{"compound": "aqueous conversion of [CoF(H2O)5]²⁺ (octahedral, singlet) to [CoF(H2O)5]²⁺ (octahedral, quintet)", "method": "ωB97M-V/SMD//B3LYP-D4 with no outer waters", "remark": "not checked against measurements", "standard Gibbs energy change at 25 °C [kJ/mol]": 19.2}
{"compound": "Mo", "space_group": "#229", "system": "in compression along [100], other stresses relaxed", "method": "PBEsol", "remark": "not checked against measurements", "ideal compressive strength (first peak of the true stress) [GPa]": 39.8, "engineering compressive strain at the peak stress [%]": 11}
{"compound": "H/GaN(0001), with the reaction site excluded from the H coverage", "system": "reaction CH3* + H* → CH4(g) (recombinative desorption) at two neighbouring top atoms (In-CH3 and Ga-H), H on three top atoms in four, 1.05 nm² cell", "method": "rev-vdW-DF2//r2SCAN+rVV10", "remark": "not checked against measurements", "reaction energy (to the separated products) [eV]": 0.93, "reaction energy (to the adsorbed products, before desorption) [eV]": 0.72, "desorption energy of the gaseous product [eV]": 0.21}
{"compound": "amorphous SiO₂ surface with OH at an areal density of 4.1 nm⁻²", "system": "C atom (in C2H6NSi; bonded to 2 H, N and Si) of the adsorbed product of the step O-SiH(NMe2)2* → O-SiH(NMeCH2)* + HNMe2 (earlier: SiH(NMe2)3 binds at O-H and loses NMe2 as HNMe2), coverage 0.69 per nm²", "method": "r2SCAN+rVV10", "remark": "one small patch, and a learned potential made the glass; the surface is metastable, as it has a lower form; the product may have lower forms", "bond length C-H [Å]": 1.09, "bond length C-N [Å]": 1.54, "bond length C-Si [Å]": 1.81, "height above the adsorbate-free surface's top heavy atom [Å]": 1.5}
{"compound": "formation of NbCl₄F(g) from 1/4 Nb₄Cl₁₆F₄(s)", "system": "molecular crystal, space group P-1, 1 formula unit per primitive cell", "method": "rev-vdW-DF2", "remark": "this method missed its lab check on differences between like compounds; probably too high, as the crystal has no thermal expansion or disorder", "sublimation entropy at 298 K and 1 bar [J/(mol K)]": 192}
{"compound": "non-crystalline Al₂O₃ on top of a single MoS₂ monolayer", "system": "O atom (bonded to 1 H at 0.95 Å and 2 Al at 1.77 to 1.98 Å; 3.0 Å from the defect's centre; 2.2 Å into the amorphous Al2O3 from the interface) at an O dangling bond (backed by one Al) with F in place of the O (charge 0; 0.8 Å into the amorphous Al2O3 from the interface) in a stack", "method": "HSE06 on HSE06+D3(BJ) geometries", "remark": "one small model of the interface", "intrinsic-atomic-orbital (IAO) charge of O (ground state) [e]": -0.80}
{"compound": "amorphous InGaZnO4", "system": "O atom (bonded to 1 In, 1 Ga and 2 Zn; 3.82 Å from the defect) at interstitial H (charge -1; as a hydroxyl; nearest metals In at 2.4 Å, Zn at 2.5 Å, Ga at 2.6 Å, Zn at 2.9 Å and In at 3.0 Å)", "method": "LAK on r2SCAN geometries", "remark": "such values missed their lab check; a learned potential made the glass; the structure isn't a minimum in HSE06; it may ionize in a larger cell; metals trap two of the electrons, and in HSE06 such forms are almost never as stable as charge +1", "quadrupole coupling C_Q of ¹⁷O [MHz]": 2.72}
{"compound": "CaNiGe₂", "space_group": "#63", "system": "r2SCAN structure, axes c < a < b", "method": "r2SCAN with spin–orbit coupling", "mean Fermi velocity [×10⁵ m/s]": 6.55}
{"compound": "indium gallium oxide (amorphous, 3 In per 1 Ga)", "system": "Ga atom (bonded to 4 O; to 5 O without the defect; 2.25 Å from the defect) at an O vacancy holding one H (charge +1; as H on metal; the missing O was bonded to 2 In and 2 Ga; nearest metals Ga at 2.0 Å, In at 2.1 Å, Ga at 2.3 Å, In at 2.7 Å and Ga at 3.3 Å)", "method": "r2SCAN", "remark": "not checked against measurements; a learned potential made the glass; without the cell's charged background, about 0.2 eV higher per unit of positive charge; with the core hole its sign may differ", "initial-state Ga 1s binding-energy shift (relative to its element's mean in the defect-free film) [eV]": 0.28, "initial-state Ga 1s binding-energy shift (relative to the same atom without the defect) [eV]": 0.37}
{"compound": "gas-phase protolysis Pt(MeCp)(CH3)3 + CH3CH(CH3)OH → Pt(CH3CH(CH3)O)(MeCp)(CH3)2 + CH4", "method": "r2SCAN-D4//ωB97X-D3(BJ)", "remark": "the same calculation in ωB97M-V missed its lab check on activation energies", "activation enthalpy at 298 K (from separated reactants, singlet path) [kJ/mol]": 147.6}
{"compound": "(110) face of bare tungsten", "system": "ordered monolayer of the carboxylic acid C13H10O2 (R-COOH → RCOO* + ½ H2, R = biphenyl-4-yl), 4.04 molecules per nm², 2 per cell", "method": "BEEF-vdW on rev-vdW-DF2 geometries", "remark": "this kind of calculation missed its lab check; such changes were mostly too negative", "change in work function on coating [eV]": -1.79}
{"compound": "indium gallium oxide (amorphous, 1 In per 2 Ga)", "system": "O atom (of a hydroxyl; neighbours In at 2.14 Å (which has 6 O), In at 2.24 Å (6 O), In at 2.31 Å (5 O); H at 0.971 Å; 0.97 Å from the defect) at interstitial H (charge -1; as a hydroxyl; nearest metals In at 2.4 Å, In at 2.7 Å, In at 2.7 Å, In at 2.8 Å and In at 3.0 Å)", "method": "r2SCAN", "remark": "not checked against measurements; a learned potential made the glass; it may ionize in a larger cell; metals trap two of the electrons, and in HSE06 such forms are almost never as stable as charge +1; includes a lasting rearrangement of the glass; without the cell's charged background, about 0.2 eV higher per unit of positive charge; with the core hole its sign may differ", "initial-state O 1s binding-energy shift (relative to its element's mean in the defect-free film) [eV]": 0.62, "initial-state O 1s binding-energy shift (relative to the same atom without the defect) [eV]": 0.65}